Calculated properties

Compound  Space group  Case  Functional  Remark  Result
3C-SiC  -  zinc incorporated on the silicon sublattice, -2 charge state, 1 × 10²⁰ defects per cm³, excluding phonon scattering by free carriers  HSE06 (partly with r2SCAN force constants) + T-matrix and Boltzmann transport  the same calculation in r2SCAN missed its lab check on dopants that give free carriers; the defect's scattering is probably a little low  mean phonon-defect scattering rate from the force-constant change alone (2 THz) 0.039 ns⁻¹; mean phonon-defect scattering rate from the force-constant change alone (3 THz) 0.20 ns⁻¹; mean phonon-defect scattering rate from the force-constant change alone (4 THz) 0.75 ns⁻¹; mean phonon-defect scattering rate from the force-constant change alone (6 THz) 11 ns⁻¹; mean phonon-defect scattering rate from the force-constant change alone (8 THz) 110 ns⁻¹; mean phonon-defect scattering rate from the force-constant change alone (12 THz) 73 ns⁻¹
BN  F-43m  H on N's site, charge +1, 1 unpaired electron, no free-carrier scattering, 1e20 defects/cm³  PBEsol (partly with r2SCAN force constants) + T-matrix and Boltzmann transport  the same calculation in r2SCAN missed its lab check on dopants that give free carriers; the defect's scattering is probably a little low; leaves out scattering by the defect's spin or reorientation; from a small supercell, whose images affect the defect strongly  mean phonon-defect scattering rate from the force-constant change alone (3 THz) 1.3 ns⁻¹; mean phonon-defect scattering rate from the force-constant change alone (4 THz) 7.4 ns⁻¹; mean phonon-defect scattering rate from the force-constant change alone (6 THz) 410 ns⁻¹; mean phonon-defect scattering rate from the force-constant change alone (8 THz) 35 ns⁻¹; mean phonon-defect scattering rate from the force-constant change alone (12 THz) 200 ns⁻¹; mean phonon-defect scattering rate from the force-constant change alone (16 THz) 160 ns⁻¹
diamond cubic Si  Fd-3m  Mo on Si's site, neutral, 2 unpaired electrons, 1e20 defects/cm³  HSE06 (partly with r2SCAN force constants) + T-matrix and Boltzmann transport  the same calculation in r2SCAN missed its lab check; leaves out scattering by the defect's spin or reorientation; from a small supercell, whose images affect the defect strongly  mean phonon-defect scattering rate from the force-constant change alone (1 THz) 0.14 ns⁻¹; mean phonon-defect scattering rate from the force-constant change alone (1.5 THz) 0.74 ns⁻¹; mean phonon-defect scattering rate from the force-constant change alone (2 THz) 2.7 ns⁻¹; mean phonon-defect scattering rate from the force-constant change alone (3 THz) 49 ns⁻¹; mean phonon-defect scattering rate from the force-constant change alone (4 THz) 180 ns⁻¹; mean phonon-defect scattering rate from the force-constant change alone (6 THz) 100 ns⁻¹
wurtzite AlN  -  bismuth incorporated on the aluminum sublattice, +2 charge state, 1 × 10²⁰ defects per cm³, excluding phonon scattering by free carriers  PBEsol (partly with r2SCAN force constants) + T-matrix and Boltzmann transport  the same calculation in r2SCAN missed its lab check on dopants that give free carriers; the defect's scattering is probably a little low; from a small supercell, whose images affect the defect strongly  mean phonon-defect scattering rate from the force-constant change alone (2 THz) 0.30 ns⁻¹; mean phonon-defect scattering rate from the force-constant change alone (3 THz) 1.9 ns⁻¹; mean phonon-defect scattering rate from the force-constant change alone (4 THz) 7.0 ns⁻¹; mean phonon-defect scattering rate from the force-constant change alone (6 THz) 99 ns⁻¹; mean phonon-defect scattering rate from the force-constant change alone (8 THz) 87 ns⁻¹; mean phonon-defect scattering rate from the force-constant change alone (12 THz) 42 ns⁻¹
corundum (Al₂O₃)  -  tin incorporated on the aluminum sublattice, -1 charge state, 1 × 10²⁰ defects per cm³, excluding phonon scattering by free carriers  HSE06 (partly with r2SCAN force constants) + T-matrix and Boltzmann transport  the same calculation in r2SCAN missed its lab check on dopants that give free carriers; the defect's scattering is probably a little low  mean phonon-defect scattering rate from the force-constant change alone (2 THz) 0.87 ns⁻¹; mean phonon-defect scattering rate from the force-constant change alone (3 THz) 4.2 ns⁻¹; mean phonon-defect scattering rate from the force-constant change alone (4 THz) 14 ns⁻¹; mean phonon-defect scattering rate from the force-constant change alone (6 THz) 150 ns⁻¹; mean phonon-defect scattering rate from the force-constant change alone (8 THz) 170 ns⁻¹; mean phonon-defect scattering rate from the force-constant change alone (12 THz) 230 ns⁻¹
c-BAs  -  iron incorporated on the boron sublattice, +1 charge state, 1 × 10²⁰ defects per cm³, excluding phonon scattering by free carriers  r2SCAN + T-matrix and Boltzmann transport  this method missed its lab check on dopants that give free carriers  mean phonon-defect scattering rate from the force-constant change alone (1.5 THz) 0.19 ns⁻¹; mean phonon-defect scattering rate from the force-constant change alone (2 THz) 0.62 ns⁻¹; mean phonon-defect scattering rate from the force-constant change alone (3 THz) 3.7 ns⁻¹; mean phonon-defect scattering rate from the force-constant change alone (4 THz) 50 ns⁻¹; mean phonon-defect scattering rate from the force-constant change alone (6 THz) 56 ns⁻¹; mean phonon-defect scattering rate from the force-constant change alone (8 THz) 28 ns⁻¹
beta-Ga2O3  C2/m  Zr on Ga's site, octahedral Ga site, charge +1, no free-carrier scattering, 1e20 defects/cm³  HSE06 (partly with r2SCAN force constants) + T-matrix and Boltzmann transport  the same calculation in r2SCAN missed its lab check on dopants that give free carriers; the defect's scattering is probably a little low; the longest shear waves are probably too slow  mean phonon-defect scattering rate from the force-constant change alone (1 THz) 0.10 ns⁻¹
cubic C  Fd3̄m, #227  substitutional oxygen, +2 charge state, 1 × 10²⁰ defects per cm³, excluding phonon scattering by free carriers  HSE06 (partly with r2SCAN force constants) + T-matrix and Boltzmann transport  the same calculation in r2SCAN missed its lab check on dopants that give free carriers; from a small supercell, whose images affect the defect strongly  mean phonon-defect scattering rate from the force-constant change alone (4 THz) 0.90 ns⁻¹; mean phonon-defect scattering rate from the force-constant change alone (6 THz) 7.1 ns⁻¹; mean phonon-defect scattering rate from the force-constant change alone (8 THz) 57 ns⁻¹; mean phonon-defect scattering rate from the force-constant change alone (12 THz) 180 ns⁻¹; mean phonon-defect scattering rate from the force-constant change alone (16 THz) 38 ns⁻¹; mean phonon-defect scattering rate from the force-constant change alone (24 THz) 63 ns⁻¹
MgO  Fm-3m  interstitial C, neutral, 2 unpaired electrons, 1e20 defects/cm³  PBEsol (partly with r2SCAN force constants) + T-matrix and Boltzmann transport  the same calculation in r2SCAN missed its lab check; leaves out scattering by the defect's spin or reorientation  mean phonon-defect scattering rate from the force-constant change alone (2 THz) 8.2 ns⁻¹; mean phonon-defect scattering rate from the force-constant change alone (3 THz) 57 ns⁻¹; mean phonon-defect scattering rate from the force-constant change alone (4 THz) 180 ns⁻¹; mean phonon-defect scattering rate from the force-constant change alone (6 THz) 180 ns⁻¹; mean phonon-defect scattering rate from the force-constant change alone (8 THz) 190 ns⁻¹; mean phonon-defect scattering rate from the force-constant change alone (12 THz) 220 ns⁻¹
rutile SnO₂  -  tungsten incorporated on the tin sublattice, +2 charge state, 1 × 10²⁰ defects per cm³, excluding phonon scattering by free carriers  r2SCAN + T-matrix and Boltzmann transport  this method missed its lab check on dopants that give free carriers; the defect's scattering is probably a little low; the change in the bonds probably reaches beyond the atoms calculated  mean phonon-defect scattering rate from the force-constant change alone (1.5 THz) 1.1 ns⁻¹; mean phonon-defect scattering rate from the force-constant change alone (2 THz) 7.3 ns⁻¹; mean phonon-defect scattering rate from the force-constant change alone (3 THz) 56 ns⁻¹; mean phonon-defect scattering rate from the force-constant change alone (4 THz) 64 ns⁻¹; mean phonon-defect scattering rate from the force-constant change alone (6 THz) 62 ns⁻¹; mean phonon-defect scattering rate from the force-constant change alone (8 THz) 120 ns⁻¹